{"formula": "orthorhombic BeSiN₂", "xc": "DFT-r2SCAN", "density [g/cm³]": 3.24, "energy above competing phases [meV/atom]": -145, "cohesive energy [eV/atom]": 5.90, "experiment": "density 3.24 g/cm³ (298 K, X-ray)"}
{"formula": "HfMnSi₂", "sg": "Pbam", "case": "spin-restricted", "xc": "DFT-r2SCAN", "density [g/cm³]": 8.60, "cohesive energy [eV/atom]": 5.28, "states at Fermi level [per eV per atom]": 0.742}